First-principles data

| compound | system | theory | remark | core-level As 3d5/2 binding energy (from the vacuum level of the adsorbate-free surface, calibrated to one measured line) [eV] |
|---|---|---|---|---|
| InAs(110) (clean surface) | surface As atom (bonded to 3 In, and to W of the adsorbate; 0.4 Å below the adsorbate-free surface's top heavy atom) beside the adsorbed product of the step WF6 → WF5* + F*, 0.64 nm⁻² coverage | r2SCAN ΔSCF on r2SCAN+rVV10 geometries | its lab check passed, but had no case like this; its calibration, in a metal, may not carry over; the product may have lower forms; less sure, as electrons probably drifted into a level that the hole pulls down | 45.64 |
| GaAs(110) (clean surface) | surface As atom (bonded to 3 Ga, and to C of the adsorbate; 0.5 Å below the adsorbate-free surface's top heavy atom) beside intact adsorbed hexafluorobutadiene, 0.74 nm⁻² coverage | HSE06 ΔSCF on r2SCAN+rVV10 geometries | its lab check passed, but had no case like this; its calibration, in a metal, may not carry over | 46.52 |
| clean, dimerized Si0.5Ge0.5(100) with p(2x2) dimer buckling | As atom (bonded to 3 H, and to Si of the surface) of intact adsorbed AsH3, 0.82 nm⁻² coverage | PBEsol ΔSCF on r2SCAN+rVV10 geometries | its lab check passed, but had no case like this; one random arrangement of the alloy; its calibration, in a metal, may not carry over; at best metastable, as a reacted form is lower | 48.24 |